Computed values

| Crystal | Case | Theory | Remark | ΔE(∞), reactants and products each at infinite separation [eV] |
|---|---|---|---|---|
| Ge dangling bond with mixed back-bonding (two Si, one Ge) near SiO2-covered relaxed Si0.5Ge0.5(001) | 0.5 Å into the Si0.5Ge0.5 from interface 2, total charge 0, reaction: Ge• + H2 → Ge-H + H | r²SCAN+rVV10 | one path at one site in one model; the same calculation in HSE06 missed its lab check | 1.45 |
| threefold-coordinated Ga with a dangling bond, bonded to two As and one O, near the interface of Al2O3 on the Ga-terminated GaAs(001) surface | 0.5 Å into the GaAs from interface 2, the lower cation-terminated (001) face of GaAs against Al2O3, total charge 0, reaction: Ga• + HCl → Ga-Cl + H | HISS | one path at one site in one model; an end point may not be fully relaxed; may include a change elsewhere in the stack; not checked against measurements | 0.71 |
| As dangling bond, one As, one Ga and one In backbond, near the Al2O3/In0.5Ga0.5As(001) interface with As-terminated In0.5Ga0.5As | 1.4 Å into the In0.5Ga0.5As from interface 2, the lower As-terminated (001) face of In0.5Ga0.5As against Al2O3, total charge 0, reaction: As• + HCl → As-Cl + H | RPBE | one path at one site in one model; not checked against measurements | 2.49 |
| silicon dangling bond with two N neighbors and one O neighbor, near the interface between Si(001) and Si2N2O | 3.4 Å into the amorphous Si2N2O from interface 2, total charge 0, reaction: Si• + H2 → Si-H + H | HISS | one path at one site in one model; an end point may not be fully relaxed; not checked against measurements | 0.72 |
| threefold-coordinated Ge atom with one dangling bond and three Ge neighbours, near the interface between GeO2 and Ge(110) | 0.8 Å into the Ge from interface 2, total charge 0, reaction: Ge• + H2 → Ge-H + H | LC-ωPBE | one path at one site in one model; not checked against measurements | 1.21 |
| threefold-coordinated Si atom with one dangling bond and three Si neighbours, near the interface between HfO2 and Si(001) | 0.6 Å into the Si from interface 1, the upper (001) face of Si against HfO2, total charge 0, reaction: Si• + HCl → Si-Cl + H | HISS | one path at one site in one model; the bonds that change differ from those named; not checked against measurements | 1.41 |
| SiO2 layer on Si0.75Ge0.25(110) strained to match silicon in-plane | Si dangling bond (backed by three Si, a centre of the Pb family) near the interface, 0.7 Å into the Si0.75Ge0.25 from interface 2, total charge 0, reaction: Si• + H2 → Si-H + H | HSE06 | one path at one site in one model; this method missed its lab check | 1.18 |
| N dangling bond (backed by two Si) near the interface of Si3N4 on GaN(1-100) | 3.4 Å into the amorphous Si3N4 from interface 2, total charge 0, reaction: N• + H2 → N-H + H | r2SCAN | one path at one site in one model; not checked against measurements | -0.11 |
| SiO2/Si(110) interface | Si dangling bond (backed by three Si, a centre of the Pb family) near the interface, 0.9 Å into the Si from interface 1, total charge 0, reaction: Si• + H2 → Si-H + H | LC-ωPBE | one path at one site in one model; the same calculation in HSE06 missed its lab check | 0.96 |
| an N dangling bond (backed by two Si) near the interface of Si3N4 on the polar faces of Al0.25Ga0.75N | 1.8 Å into the amorphous Si3N4 from interface 2, the N face, (000-1), of Al0.25Ga0.75N against Si3N4, total charge 0, reaction: N• + H2 → N-H + H | HISS | one path at one site in one model; the dangling bond's spin starts on another atom; not checked against measurements | -0.26 |